First-principles data

r²SCAN gives interstitial H in 2H-MoS2 in P63/mmc (net spin 1 μB at charge 0 and 0 μB at charge -1) (remark: such barriers missed their lab check, and real ones can be far lower) a Marcus electron-capture barrier, q = 0 of 0.01 eV and a Marcus hole-capture barrier, q = -1 of 1.72 eV.

PBEsol ΔSCF on r2SCAN+rVV10 geometries gives an O atom (bonded to H and C; donating an H bond to O) of intact adsorbed HCOOH on hydroxylated β-Ga₂O₃(010) (5.8 terminal OH/nm², 5.8 bridging OH/nm²) (coverage 0.73 per nm²) (remark: not checked against measurements; partly dissociated, with a bond stretched by over 18%; at best metastable, as a reacted form is lower) an O 1s core-electron binding energy shift (ΔCEBE) relative to the O with bonded neighbours H and C in HCOOH vapour of -2.51 eV.

HSE predicts that the (Si_Hf + C_O) complex in monoclinic HfO₂ in P2₁/c (on the O site with 3 Hf neighbours at a mean 2.08 Å, net spin 1 μB at charge +3 and 0 μB at charge +2) (remark: it has rearranged away from the named sites; such barriers missed their lab check, and real ones can be far lower) has an electron capture barrier Eb (classical, CCD, initial charge state q = +3) of 0.70 eV and a Marcus electron-capture barrier, q = +3 of 0.46 eV.

r2SCAN with semicore states gives a Zn atom (bonded to 4 O at 1.91 to 2.02 Å) (the 3rd highest in coupling of 3 such) in amorphous InGaZnO_x (In/Ga/Zn molar ratio 2/1/2) (defect-free, quenched sample 6) (remark: such values missed their lab check; a learned potential made the glass) a ⁶⁷Zn quadrupolar coupling constant C_Q of -18.8 MHz.